Computed values

| Crystal | Space group | Case | Theory | Result |
|---|---|---|---|---|
| triclinic CaGe₂O₅ | - | - | HSE | computed minimum direct band gap 4.65 eV |
| Au1 Bi7 Cl48 K24 | #2 | - | HSEsol | E_form -1.68 eV per atom |
| Al1 V1 Zn2 | #123 | - | revTPSS | E_form -0.17 eV per atom |
| Pt1 Si1 Ta1 | #62 | - | r²SCAN | density 14.83 g/cm3; energy above the lowest-energy combination of other phases -34 meV/atom; cohesive energy Ec 6.86 eV per atom; total density of states (TDOS) at EF 0.48 per eV per atom |
| Ba1 F2 H1 La1 O1 | #129 | - | HSE | computed minimum direct band gap 3.89 eV; computed band-gap energy (incl. SOC) 3.51 eV |
| Al11 Ti4 Zn1 | #99 | - | r²SCAN | density 3.71 g/cm3; energy above the lowest-energy combination of other phases 15 meV/atom; cohesive energy Ec 4.15 eV per atom; total density of states (TDOS) at EF 0.30 per eV per atom |
| Be3 Se4 Zn1 | #25 | - | r²SCAN+rVV10 | E_form -0.90 eV per atom |
| Mg2 O8 Sn3 | #2 | - | DD-RSH-CAM with spin-orbit coupling | computed bandgap 5.45 eV |
| Cs1 Cu6 O8 | #47 | - | r²SCAN | volume per atom 14.8 Å3/atom |
| Cl2 N1 Ta1 | #176 | - | r²SCAN+rVV10 | bulk elastic modulus 26 GPa |
| Br3 F5 Pt2 | #4 | - | rev-vdW-DF2 | volume per atom 18.6 Å3/atom |
| Ba2Ag2O5 | Pbam | (101) surface | r²SCAN | vacuum work function 5.15 eV |
| RuZn | P4/nmm | - | DFT-LDA | density 10.65 g/cm3; energy above the lowest-energy combination of other phases 45 meV/atom; total density of states (TDOS) at EF 0.38 per eV per atom |
| Be1 Te4 Zn3 | #186 | - | r²SCAN+rVV10 | volume per atom 26.6 Å3/atom |
| Mg11 Se12 Zn1 | #156 | - | r²SCAN+rVV10 | density 4.40 g/cm3; energy above the lowest-energy combination of other phases 39 meV/atom; cohesive energy Ec 3.63 eV per atom |
| Al1 Ir1 Pt8 Zn2 | #123 | (001)-oriented surface | r²SCAN | surface energy per unit area 1.80 J/m2 |